Simulation summary

Formula & Space group & Case & Method & Remark & Result \\
\hline
Li2FeCoP2 & P-4m2 & -1% biaxial strain in the (001) plane & PBE & doubtful: the average over energy may be far from the value at the Fermi level itself, and can even change the other way & DOS within ~0.2 eV of E$_{F}$ 0.236 states/eV per atom \\
cubic MnTi$_{2}$O$_{4}$ & - & - & r2SCAN & - & DOS within ~0.4 eV of E$_{F}$ 0.458 states/eV per atom; spin polarization P close to the Fermi level -81.89 %; highest spin moment of any atom 4.331 μB \\